## gaseous Cu(acac)(py), acac: acetylacetonato, py: pyridine
PBE0-D3(BJ) results
shortest Cu-O distance (centre to ligand): 1.865 Å
longest Cu-O distance (centre to ligand): 2.144 Å
Cu-N distance (centre to ligand): 1.891 Å
intrinsic atomic orbital charge on the central Cu: 0.66 e
Bader charge on the central Cu: 0.67 e

## gaseous Cu(OH)(dmap)⁻, singlet, rearranged, anion of: (1-dimethylamino-2-propoxo)(hydroxo)copper
ωB97X-D3(BJ) results
shortest Cu-O distance: 1.836 Å
Cu-N distance: 4.854 Å

## gaseous Cu(hfac)(thf), hfac: hexafluoroacetylacetonato, thf: tetrahydrofuran
PBE0-D3(BJ) results
shortest Cu-O distance (centre to ligand): 1.871 Å
longest Cu-O distance (centre to ligand): 2.129 Å
intrinsic atomic orbital charge on the central Cu: 0.69 e
Bader charge on the central Cu: 0.72 e

## gaseous [Cu(OMe)]2
PBE0-D3(BJ) results
shortest Cu-O distance (centre to ligand): 1.758 Å
longest Cu-O distance (centre to ligand): 1.878 Å
intrinsic atomic orbital charge on the central Cu: 0.60 e
Bader charge on the central Cu: 0.56 e
distance between the two central atoms: 2.391 Å